According to transition-state theory on rev-vdW-DF2//r²SCAN+rVV10 (no better than guessing on published processes), the initial uptake of MoO2Br2 with no inhibitor on clean Mo(110) compared with amorphous Ta2O5 with an OH density of 4.7 nm⁻² (precursor pressure of 10 Pa) (remark: this method missed its lab check on sticking probabilities; first steps on ideal surfaces, not a film's selectivity; one patch of a glass that a learned potential made; the slab has a lower form; this approach missed its lab check on selectivity; uptake on Mo(110) may be too high) has a log10 of the uptake rate ratio of Mo(110) to Ta2O5 at 250 °C of 0.0 and a log10 of the uptake rate ratio of Mo(110) to Ta2O5 at 400 °C of 0.4.